First-principles data

RPBE + harmonic transition-state theory on rescaled r2SCAN geometries and vibrations gives argon interstitial migration in tetragonal intermetallic TiAl (P4/mmm, #123) (easiest diffusion direction, lying in (001)) (remark: not checked against measurements; run without spin, though r2SCAN would give the crystal moments; most of the impurity would be trapped at vacancies, so a measured diffusivity would be lower; reaching this path from the most stable site may cost more) a log₁₀ D (D in m²/s) at 100 °C of -20.0, a log₁₀ D (D in m²/s) at 400 °C of -13.8, a log₁₀ D (D in m²/s) at 800 °C of -10.8, an activation energy for diffusion from the Arrhenius slope at 400 °C of 1.03 eV and a common logarithm of the diffusion frequency factor D₀ in m²/s at 400 °C of -6.1.
r2SCAN+rVV10 + harmonic transition-state theory on rescaled r2SCAN geometries and vibrations gives O migration by the interstitial mechanism in Ta4N5 (I4/m) (in the slowest direction, within the (001) plane) (remark: not checked against measurements; most of the impurity would be trapped at vacancies, so a measured diffusivity would be lower) a log₁₀ D (D in m²/s) at 100 °C of -41.3, a log₁₀ D (D in m²/s) at 400 °C of -25.6, a log₁₀ D (D in m²/s) at 800 °C of -18.4, an activation energy for diffusion from the Arrhenius slope at 400 °C of 2.60 eV and a common logarithm of the diffusion frequency factor D₀ in m²/s at 400 °C of -6.2.
r2SCAN + harmonic transition-state theory gives an extra F atom in amorphous Ta36Si14N50 (mean over cells, no tunneling) (remark: not checked against measurements; a cell of the glass isn't fully settled; the settled glass's own saddles weren't calculated, which makes the barrier unsure; a most stable site has a host atom moved to another place, and a lower one may have been missed; for H in metallic glasses such barriers are mostly above the measured ones; a learned potential made the glass; may be off by several orders of magnitude) a log10 diffusivity (m²/s, 25 °C) of -53.5, a log10 diffusivity (m²/s, 100 °C) of -44.1 and a log10 diffusivity (m²/s, 400 °C) of -27.5.
RPBE + harmonic transition-state theory on rescaled r2SCAN geometries and vibrations predicts that carbon interstitial migration in tetragonal tantalum nitride Ta4N3 (I4/mmm, #139) (kick-out path with C replacing N, parallel to [001], the direction of lowest diffusivity) (remark: not checked against measurements; a lower path may have been missed) has a log₁₀ D (D in m²/s) at 100 °C of -63.9, a log₁₀ D (D in m²/s) at 400 °C of -37.5, a log₁₀ D (D in m²/s) at 800 °C of -25.2, an activation energy for diffusion from the Arrhenius slope at 400 °C of 4.39 eV and a common logarithm of the diffusion frequency factor D₀ in m²/s at 400 °C of -4.6.
RPBE + harmonic transition-state theory on rescaled r2SCAN geometries and vibrations gives nitrogen interstitial migration in cubic nickel silicide NiSi2 (Fm-3m, #225) (remark: not checked against measurements) a log₁₀ D (D in m²/s) at 100 °C of -9.6, a log₁₀ D (D in m²/s) at 400 °C of -8.3, a log₁₀ D (D in m²/s) at 800 °C of -7.9, an activation energy for diffusion from the Arrhenius slope at 400 °C of 0.18 eV and a common logarithm of the diffusion frequency factor D₀ in m²/s at 400 °C of -7.0.
RPBE + harmonic transition-state theory on rescaled r2SCAN geometries and vibrations predicts that fluorine interstitial migration in hexagonal tantalum nitride TaN (P-62m, #189) (F takes an N lattice site and ejects that atom along the path, minimum over directions, near-isotropic) (remark: not checked against measurements; a lower path may have been missed) has a log₁₀ D (D in m²/s) at 100 °C of -60.7, a log₁₀ D (D in m²/s) at 400 °C of -36.2, a log₁₀ D (D in m²/s) at 800 °C of -24.8, an activation energy for diffusion from the Arrhenius slope at 400 °C of 4.08 eV and a common logarithm of the diffusion frequency factor D₀ in m²/s at 400 °C of -5.6.
r2SCAN+rVV10 + harmonic transition-state theory on rescaled r2SCAN geometries and vibrations predicts that nitrogen interstitial migration in tetragonal intermetallic NbAl3 (I4/mmm, #139) (easiest diffusion direction, lying in (001)) (remark: not checked against measurements) has a log₁₀ D (D in m²/s) at 100 °C of -22.8, a log₁₀ D (D in m²/s) at 400 °C of -15.3, a log₁₀ D (D in m²/s) at 800 °C of -11.8, an activation energy for diffusion from the Arrhenius slope at 400 °C of 1.25 eV and a common logarithm of the diffusion frequency factor D₀ in m²/s at 400 °C of -5.9.
RPBE + harmonic transition-state theory on rescaled r2SCAN geometries and vibrations predicts that chlorine interstitial migration in trigonal tantalum carbide Ta2C (P-3m1, #164) (Cl on the C site with that C atom displaced, slowest direction, along [001]) (remark: not checked against measurements; the lowest interstitial has a host atom off its site, which may take a high barrier to reach; in the undisturbed crystal it would dissolve less, bind to vacancies more strongly and perhaps move faster; one saddle of the network is mostly a move of host atoms, with an assumed prefactor; one hop wasn't confirmed by a DFT saddle, so a barrier may be higher; most of the impurity would be trapped at vacancies, so a measured diffusivity would be lower; reaching this path from the most stable site may cost more) has a log₁₀ D (D in m²/s) at 100 °C of -54.6, a log₁₀ D (D in m²/s) at 400 °C of -33.4, a log₁₀ D (D in m²/s) at 800 °C of -23.6, an activation energy for diffusion from the Arrhenius slope at 400 °C of 3.52 eV and a common logarithm of the diffusion frequency factor D₀ in m²/s at 400 °C of -7.0.